Computed values

WC predicts that Pb2ZnOsO6 (I4/m) has a density of states within about 0.2 eV of the Fermi energy of 0.491 states/eV per atom, a spin polarization around the Fermi energy of 36.00 % and a largest atomic spin magnetic moment of 0.854 μ_B.